DFT results

bare TiN(100) surface, reaction Ru(cymene)(chd) → Ru(cymene)* + chd* (Ru(cymene)(chd) = (1,3-cyclohexadiene)(p-cymene)ruthenium) at a full inhibitor layer of butanethiol (bound by BuSH → C4H9S* + ½ H2; 5.6 per nm²), 1.78 nm² cell, gas at 10 Pa
functional: transition-state theory on optB88-vdW//r2SCAN+rVV10
remark: not checked against measurements; a structure isn't fully relaxed; a surface atom is drawn up, over an unknown barrier; from a constrained structure, not a true saddle; its electronic state is in doubt; the final products' energy is unknown; the inhibitors move aside, over an unknown barrier; the reference layer relaxed to a lower form; the top may be a constrained point on the way into the layer; with estimated vibrations
log10 of the net rate per site in s⁻¹ at 150 °C, ignoring competing reactions: -100.7
log10 of the net rate per site in s⁻¹ at 250 °C, ignoring competing reactions: -81.9
log10 of the net rate per site in s⁻¹ at 350 °C, ignoring competing reactions: -69.2